Relaxed structures from a DFT study of CH2CHCH adsorbed on Al-terminated NiAl(100)

They can include metastable forms and reference structures, such as a clean host or a free molecule. Learned potentials proposed many of the starting structures, and made any amorphous part.

A slab (Al48C3H4Ni36), relaxed in rev-vdW-DF2 with the first 48 atoms held:
91
Lattice="10.3862 0 0 -3.9947 9.5872 0 0 0 25" pbc="T T F"
Al 1.997 0.4 6
Al 5.992 1.198 6
Al -0.399 1.997 6
Al 3.595 2.796 6
Al 7.59 3.595 6
Al 1.198 4.394 6
Al 5.193 5.193 6
Al -1.198 5.992 6
Al 2.796 6.791 6
Al 6.791 7.59 6
Al 0.399 8.389 6
Al 4.394 9.188 6
Ni 0 0 7.44
Ni 3.995 0.799 7.44
Ni 7.989 1.598 7.44
Ni 1.598 2.397 7.44
Ni 5.593 3.196 7.44
Ni -0.799 3.995 7.44
Ni 3.196 4.794 7.44
Ni 7.19 5.593 7.44
Ni 0.799 6.392 7.44
Ni 4.794 7.19 7.44
Ni -1.598 7.989 7.44
Ni 2.397 8.788 7.44
Al 1.997 0.4 8.881
Al 5.992 1.198 8.881
Al -0.399 1.997 8.881
Al 3.595 2.796 8.881
Al 7.59 3.595 8.881
Al 1.198 4.394 8.881
Al 5.193 5.193 8.881
Al -1.198 5.992 8.881
Al 2.796 6.791 8.881
Al 6.791 7.59 8.881
Al 0.399 8.389 8.881
Al 4.394 9.188 8.881
Ni 0 0 10.321
Ni 3.995 0.799 10.321
Ni 7.989 1.598 10.321
Ni 1.598 2.397 10.321
Ni 5.593 3.196 10.321
Ni -0.799 3.995 10.321
Ni 3.196 4.794 10.321
Ni 7.19 5.593 10.321
Ni 0.799 6.392 10.321
Ni 4.794 7.19 10.321
Ni -1.598 7.989 10.321
Ni 2.397 8.788 10.321
Al 2.011 0.389 11.784
Al 6.013 1.188 11.766
Al -0.429 2.002 11.761
Al 3.598 2.785 11.772
Al 7.581 3.608 11.777
Al 1.182 4.428 11.77
Al 5.177 5.17 11.764
Al -1.204 6.024 11.804
Al 2.786 6.751 11.764
Al 6.813 7.629 11.78
Al 0.393 8.355 11.791
Al 4.425 9.197 11.763
Ni 1.541 2.426 13.062
Ni 4.028 0.78 13.195
Ni 7.128 5.655 13.203
Ni 4.796 7.172 13.174
Ni 2.454 8.719 13.156
Ni 0.064 0.093 13.311
Ni 8.003 1.612 13.27
Ni 5.573 3.145 13.276
Ni -0.781 3.998 13.262
Ni 3.154 4.707 13.281
Ni 0.797 6.347 13.363
Ni -1.587 8.101 13.42
Al 6.039 1.121 14.605
Al 7.557 3.652 14.575
Al 5.168 5.196 14.596
Al -1.254 5.99 14.615
Al 2.837 6.758 14.6
Al 6.752 7.637 14.617
Al 0.482 8.417 14.632
Al 4.404 9.149 14.574
Al -0.48 2.001 14.745
Al 3.653 2.761 14.699
Al 2.042 0.589 14.76
Al 1.212 4.316 14.762
C 2.478 2.048 16.134
C 1.378 3.09 16.441
C 0.004 2.432 16.642
H 2.952 1.639 17.046
H -0.737 3.131 17.072
H 0.067 1.547 17.302
H 1.682 3.7 17.313

A slab (Al48C3H4Ni36), relaxed in rev-vdW-DF2 with the first 48 atoms held:
91
Lattice="10.3862 0 0 -3.9947 9.5872 0 0 0 25" pbc="T T F"
Al 1.997 0.4 6
Al 5.992 1.198 6
Al -0.399 1.997 6
Al 3.595 2.796 6
Al 7.59 3.595 6
Al 1.198 4.394 6
Al 5.193 5.193 6
Al -1.198 5.992 6
Al 2.796 6.791 6
Al 6.791 7.59 6
Al 0.399 8.389 6
Al 4.394 9.188 6
Ni 0 0 7.44
Ni 3.995 0.799 7.44
Ni 7.989 1.598 7.44
Ni 1.598 2.397 7.44
Ni 5.593 3.196 7.44
Ni -0.799 3.995 7.44
Ni 3.196 4.794 7.44
Ni 7.19 5.593 7.44
Ni 0.799 6.392 7.44
Ni 4.794 7.19 7.44
Ni -1.598 7.989 7.44
Ni 2.397 8.788 7.44
Al 1.997 0.4 8.881
Al 5.992 1.198 8.881
Al -0.399 1.997 8.881
Al 3.595 2.796 8.881
Al 7.59 3.595 8.881
Al 1.198 4.394 8.881
Al 5.193 5.193 8.881
Al -1.198 5.992 8.881
Al 2.796 6.791 8.881
Al 6.791 7.59 8.881
Al 0.399 8.389 8.881
Al 4.394 9.188 8.881
Ni 0 0 10.321
Ni 3.995 0.799 10.321
Ni 7.989 1.598 10.321
Ni 1.598 2.397 10.321
Ni 5.593 3.196 10.321
Ni -0.799 3.995 10.321
Ni 3.196 4.794 10.321
Ni 7.19 5.593 10.321
Ni 0.799 6.392 10.321
Ni 4.794 7.19 10.321
Ni -1.598 7.989 10.321
Ni 2.397 8.788 10.321
Al 3.615 2.794 11.742
Al 7.601 3.604 11.749
Al 2.014 0.372 11.767
Al 6 1.194 11.777
Al -0.406 1.998 11.755
Al 1.199 4.396 11.778
Al 5.152 5.199 11.752
Al -1.192 6.018 11.787
Al 2.765 6.778 11.785
Al 6.787 7.621 11.767
Al 0.408 8.346 11.796
Al 4.406 9.205 11.774
Ni 1.628 2.354 13.145
Ni 7.126 5.634 13.145
Ni 5.641 3.23 13.176
Ni -0.794 4.003 13.201
Ni 4.756 7.196 13.207
Ni 2.441 8.798 13.226
Ni 0.042 0.061 13.289
Ni 4.005 0.735 13.262
Ni 7.994 1.645 13.305
Ni 3.132 4.782 13.32
Ni -1.612 8.017 13.342
Ni 0.783 6.245 13.419
Al 3.674 2.779 14.49
Al 5.991 1.211 14.623
Al -0.393 2.044 14.602
Al 7.57 3.673 14.604
Al 5.18 5.201 14.593
Al -1.3 5.973 14.621
Al 2.805 6.809 14.635
Al 6.736 7.59 14.597
Al 0.451 8.339 14.609
Al 4.425 9.202 14.618
Al 2.018 0.435 14.713
Al 1.209 4.228 14.771
C 0.422 3.158 16.32
C 1.876 1.059 16.68
H 2.819 1.617 16.827
H -0.476 3.624 16.756
C 0.701 1.911 16.886
H 1.874 0.186 17.348
H -0.057 1.508 17.575

A slab (Al48C3H4Ni36), relaxed in rev-vdW-DF2 with the first 48 atoms held:
91
Lattice="10.3862 0 0 -3.9947 9.5872 0 0 0 25" pbc="T T F"
Al 1.997 0.4 6
Al 5.992 1.198 6
Al -0.399 1.997 6
Al 3.595 2.796 6
Al 7.59 3.595 6
Al 1.198 4.394 6
Al 5.193 5.193 6
Al -1.198 5.992 6
Al 2.796 6.791 6
Al 6.791 7.59 6
Al 0.399 8.389 6
Al 4.394 9.188 6
Ni 0 0 7.44
Ni 3.995 0.799 7.44
Ni 7.989 1.598 7.44
Ni 1.598 2.397 7.44
Ni 5.593 3.196 7.44
Ni -0.799 3.995 7.44
Ni 3.196 4.794 7.44
Ni 7.19 5.593 7.44
Ni 0.799 6.392 7.44
Ni 4.794 7.19 7.44
Ni -1.598 7.989 7.44
Ni 2.397 8.788 7.44
Al 1.997 0.4 8.881
Al 5.992 1.198 8.881
Al -0.399 1.997 8.881
Al 3.595 2.796 8.881
Al 7.59 3.595 8.881
Al 1.198 4.394 8.881
Al 5.193 5.193 8.881
Al -1.198 5.992 8.881
Al 2.796 6.791 8.881
Al 6.791 7.59 8.881
Al 0.399 8.389 8.881
Al 4.394 9.188 8.881
Ni 0 0 10.321
Ni 3.995 0.799 10.321
Ni 7.989 1.598 10.321
Ni 1.598 2.397 10.321
Ni 5.593 3.196 10.321
Ni -0.799 3.995 10.321
Ni 3.196 4.794 10.321
Ni 7.19 5.593 10.321
Ni 0.799 6.392 10.321
Ni 4.794 7.19 10.321
Ni -1.598 7.989 10.321
Ni 2.397 8.788 10.321
Al -1.213 6.011 11.745
Al 0.415 8.354 11.749
Al 2.004 0.408 11.75
Al 6.029 1.211 11.774
Al -0.398 1.993 11.768
Al 3.624 2.808 11.789
Al 7.552 3.6 11.77
Al 1.2 4.393 11.76
Al 5.154 5.184 11.8
Al 2.798 6.755 11.781
Al 6.779 7.599 11.778
Al 4.405 9.21 11.778
Ni 4.067 0.748 13.148
Ni -0.85 4.008 13.13
Ni 1.603 2.395 13.183
Ni 4.776 7.242 13.24
Ni -1.59 8.043 13.184
Ni 2.408 8.744 13.19
Ni 0.039 0.041 13.305
Ni 8.052 1.678 13.309
Ni 7.128 5.592 13.264
Ni 0.798 6.333 13.292
Ni 5.631 3.192 13.376
Ni 3.08 4.722 13.395
Al -1.243 6.064 14.518
Al 2.084 0.413 14.611
Al 6.023 1.135 14.592
Al 3.604 2.691 14.624
Al 5.126 5.225 14.611
Al 2.788 6.793 14.634
Al 6.799 7.606 14.618
Al 0.412 8.373 14.597
Al 4.379 9.223 14.617
Al -0.329 1.985 14.706
Al 7.638 3.667 14.716
Al 1.028 4.312 14.663
C 0.161 3.113 16.314
C 8.138 3.644 16.747
H 1.13 3.039 16.839
H 7.847 2.584 16.882
C -0.831 3.815 17.003
H 7.484 4.292 17.344
H -0.537 4.529 17.788

A slab (Al48C3H4Ni36), relaxed in rev-vdW-DF2 with the first 48 atoms held:
91
Lattice="10.3862 0 0 -3.9947 9.5872 0 0 0 25" pbc="T T F"
Al 1.997 0.4 6
Al 5.992 1.198 6
Al -0.399 1.997 6
Al 3.595 2.796 6
Al 7.59 3.595 6
Al 1.198 4.394 6
Al 5.193 5.193 6
Al -1.198 5.992 6
Al 2.796 6.791 6
Al 6.791 7.59 6
Al 0.399 8.389 6
Al 4.394 9.188 6
Ni 0 0 7.44
Ni 3.995 0.799 7.44
Ni 7.989 1.598 7.44
Ni 1.598 2.397 7.44
Ni 5.593 3.196 7.44
Ni -0.799 3.995 7.44
Ni 3.196 4.794 7.44
Ni 7.19 5.593 7.44
Ni 0.799 6.392 7.44
Ni 4.794 7.19 7.44
Ni -1.598 7.989 7.44
Ni 2.397 8.788 7.44
Al 1.997 0.4 8.881
Al 5.992 1.198 8.881
Al -0.399 1.997 8.881
Al 3.595 2.796 8.881
Al 7.59 3.595 8.881
Al 1.198 4.394 8.881
Al 5.193 5.193 8.881
Al -1.198 5.992 8.881
Al 2.796 6.791 8.881
Al 6.791 7.59 8.881
Al 0.399 8.389 8.881
Al 4.394 9.188 8.881
Ni 0 0 10.321
Ni 3.995 0.799 10.321
Ni 7.989 1.598 10.321
Ni 1.598 2.397 10.321
Ni 5.593 3.196 10.321
Ni -0.799 3.995 10.321
Ni 3.196 4.794 10.321
Ni 7.19 5.593 10.321
Ni 0.799 6.392 10.321
Ni 4.794 7.19 10.321
Ni -1.598 7.989 10.321
Ni 2.397 8.788 10.321
Al 1.991 0.405 11.737
Al 0.413 8.381 11.742
Al 6.001 1.217 11.767
Al -0.407 2.002 11.775
Al 3.608 2.812 11.766
Al 7.595 3.593 11.795
Al 1.199 4.395 11.788
Al 5.185 5.199 11.795
Al -1.213 5.976 11.769
Al 2.802 6.788 11.782
Al 6.782 7.57 11.767
Al 4.394 9.185 11.788
Ni 3.98 0.772 13.17
Ni 1.627 2.379 13.208
Ni 0.766 6.402 13.228
Ni -1.576 8.015 13.167
Ni 2.376 8.815 13.227
Ni -3.966 9.566 13.207
Ni 7.983 1.622 13.315
Ni 5.616 3.243 13.287
Ni -0.825 3.99 13.32
Ni 3.223 4.801 13.322
Ni 7.153 5.549 13.293
Ni 4.8 7.16 13.327
Al 2.013 0.389 14.605
Al 5.945 1.205 14.587
Al -0.349 1.962 14.59
Al 3.604 2.747 14.58
Al 1.199 4.387 14.616
Al -1.223 6.035 14.589
Al 2.749 6.823 14.6
Al 6.844 7.601 14.581
Al 0.385 8.399 14.608
Al 4.402 9.191 14.616
Al 7.599 3.587 14.783
Al 5.187 5.192 14.812
C 7.42 3.646 16.746
C 5.328 5.104 16.818
H 4.36 4.747 17.224
H 5.402 6.145 17.196
H 8.155 3.111 17.365
C 6.442 4.293 17.414
H 6.437 4.245 18.515
